DFT results

Compound, Case, Theory, Remark, Result
CCH₂CHCC* dissociation to CCHCHCC* + H* at the (100) surface of iridium, -, optB88-vdW//rev-vdW-DF2, not checked against measurements, "energy change of the surface reaction, each species adsorbed on its own -0.06 eV"
cyclo[C(CHCH)CHCHCHCH]* → CHCHCHCHCCHCH* on Rh(100), -, optB88-vdW//rev-vdW-DF2, not checked against measurements, "energy change of the surface reaction, each species adsorbed on its own 0.37 eV"
Si₀.₅Ge₀.₅(100)-2×1 capped with one Cl per dimer atom, "etch step (*Si)GeCl3 + H(g) → *Si• + GeHCl3(g) (H• breaking the last Ge-Si back bond, from the Ge side; once the site has reacted with 2 Cl2), initial bond lengths at one Ge site: Ge–Cl 2.17, 2.17, 2.17 Å, Ge–Si 2.52 Å, cell area 1.22 nm²", RPBE//r2SCAN+rVV10, not checked against measurements; includes the strain of a crowded layer; one random arrangement of the alloy; other bonds change too, "overall reaction energy, separated reactants to separated products -4.75 eV"
the reaction Ni(CH3N(CH3)CH2C(CH3)O)* → Ni* + CH3N(CH3)CH2C(CH3)O* on Ni/Si-terminated NiSi(010) (axes b < a < c), -, rev-vdW-DF2, this method puts whole depositions too far uphill, "energy change of the surface reaction, each species adsorbed on its own -0.21 eV"
"alpha-cristobalite SiO₂ (101) surface, single silanol coverage 4.9 /nm²", "reaction O-AlMe(OiPr)* + OH → O-Al(OH)(OiPr)* + Me (ligand's substitution by a radical; following O-H* + AlMe2(OiPr) → O-AlMe(OiPr)* + CH4; the grafted Al is bonded to one O and one OH of the surface), 1.63 nm² surface cell", HSE06-D3(BJ)//r2SCAN+rVV10, not checked against measurements, "reaction energy ΔE, separated reactants → separated products -1.89 eV; reaction energy from separated reactants to adsorbed products, before desorption -2.23 eV; E_des (product) 0.34 eV"
bond-breaking step that turns adsorbed CH₃CHCHC into adsorbed CH₃CCHC plus hydrogen adatom on Al/Ru-terminated RuAl(110), -, RPBE//rev-vdW-DF2, not checked against measurements, "energy change of the surface reaction, each species adsorbed on its own 0.20 eV"
Ru(10-10) with a terrace O coverage of 1.1 nm⁻², "etch step *Ru + *O → RuO(g) (the Ru is an adatom, and takes O from the terrace), 0.92 nm² surface cell", RPBE//r2SCAN+rVV10, not checked against measurements; its electronic state is in doubt; r2SCAN+rVV10's magnetism here may be an artefact; the open-shell product is less sure, reaction energy with the separated products as the final state 5.18 eV
pristine amorphous InGaZnO₄, "reaction WF6 → WF5* + F* (dissociative adsorption), 1.16 nm² supercell", HSE06-D3(BJ)//r2SCAN+rVV10, not checked against measurements; a surface atom is also pulled from its site; one patch of a glass that a learned potential made, "reaction energy from the separated reactants to the product, at the best site found -2.80 eV"
the reaction SiBrCl* → SiCl* + Br* on Si-terminated Mo5Si3(110), -, rev-vdW-DF2, not checked against measurements, "energy change of the surface reaction, each species adsorbed on its own -0.46 eV"
the reaction CH3OH* → CH2OH* + H* on Mo(321) precovered with 6.3 Br per nm², 1.11 nm² cell, rev-vdW-DF2, "not checked against measurements; the layer rearranges into a higher form than its reference, and a lower one may exist", "energy change of the surface reaction, each species adsorbed on its own 0.08 eV"
"cleavage of iodine from surface-bound AlFI₂, with AlFI and I both staying adsorbed, on NiAl(100) terminated by aluminum", -, rev-vdW-DF2, this method puts whole depositions too far uphill, "energy change of the surface reaction, each species adsorbed on its own -0.16 eV"
Hf(NH₃)Cl₃* → HfCl₃* + NH₃* on Hf/N-terminated HfN(100), -, RPBE//rev-vdW-DF2, this method puts whole depositions too far uphill, "energy change of the surface reaction, each species adsorbed on its own 0.24 eV"